DFT results

compound, system, functional, remark, A_iso(²⁹Si) [MHz], ²⁹Si anisotropic HFCC A_aniso (A∥ = A_iso + 2A_aniso) [MHz]
Si (elemental silicon), "Zn–As complex (Zn_Si–As_Si), charge +1, spin 1, about C3v symmetry, nucleus: Si with 4 Si at 2.35 to 2.37 Å, 3.86 Å from the atom with the most spin, mean of 6 alike", r²SCAN on HSE06 geometries, the ground state is unsure; probably depends on the cell's size; the isotropic part lacks core polarization, -2.87, -1.93